First-principles data

Task: estimate the r²SCAN+rVV10 result for P41212 SiO2(101) on monolayer GaSe (remark: this method missed its lab check).
Answer: ion-clamped dielectric constant of the film perpendicular to its plane 2.25

Q: What does r²SCAN+rVV10 give for MgF2(110)/TaC(100) (remark: this method missed its lab check)?
A: The ion-clamped dielectric constant of the film perpendicular to its plane is 1.96.